DFT results

At the HSE06 hybrid DFT level, a substitutional Cd impurity (Cd(Si)) in diamond cubic Si (Fd-3m) (charge +1, spin 3/2, about Td symmetry, nucleus: Cd with 4 Si at 2.58 Å, part of the defect and with the most spin) (remark: the isotropic part lacks core polarization) shows an isotropic ¹¹¹Cd hyperfine coupling a of 185 MHz and an axial ¹¹¹Cd hyperfine coupling b (A∥ = a + 2b) of 0.00 MHz.